Computed values

TaTeI3 (space group C2/c) by DFT-HSE06 => net magnetic moment μ 0.00 μB per atom